Computed values

Rb2Tl3AgO2S (Pmm2)
functional: HSE06
remark: doubtful: it includes the strain energy of another functional's geometry
excess enthalpy over a mechanical mixture of P4/mmm Rb₅AgO₂S and P4/mmm Tl₅AgO₂S: -6.196 meV atom⁻¹